| crystal | system | method | remark | harmonic wavenumber of the guest with the sheet held still (highest mode) [cm-1] | harmonic wavenumber of the guest with the sheet held still (2nd highest mode) [cm-1] | harmonic wavenumber of the guest with the sheet held still (3rd highest mode, negative if imaginary) [cm-1] |
|---|---|---|---|---|---|---|
| one P atom on suspended 1H-WS2 monolayer with a closest-spaced top–bottom pair of S vacancies | at the penetration transition state | r2SCAN+rVV10 | bonds of the sheet break open | 532 | 502 | -283 |